{"formula": "slab model of the tetragonal HfO2 (101) surface (P42/nmc, free-standing, 6 cation layers)", "case": "indices referred to a 3.6 × 3.6 × 5.2 Å cell, clean surfaces, 2 In substituting for Hf and 1 O vacancy per 45 Å² surface cell, dopants in the second cation layer from the surface", "xc": "r2SCAN+rVV10", "remark": "not checked against measurements; the doped film is only metastable", "average effective coordination number of In": 6.45, "average bond length d_avg at the In site [Å]": 2.226, "average Bader effective charge of In [e]": 2.01, "minimum In–In separation [Å]": 3.51, "separation of the closest In–V_O pair [Å]": 4.06, "average change in host bond vectors far from the dopant sites [Å]": 0.02}